{"compound": "BAlIn2N3P", "space_group": "Amm2", "method": "PBEsol+D3(BJ)", "remark": "doubtful: it includes the strain energy of another functional's geometry", "ΔE_mix vs. Amm2 BAl3N3P and Amm2 BIn3N3P [meV per atom]": 46.19}
{"compound": "orthorhombic BAl2InN3P", "space_group": "Amm2", "method": "PET-OMat-S (machine-learned potential)", "ΔE_mix vs. Amm2 BAl3N3P and Amm2 BIn3N3P [meV per atom]": -7.662}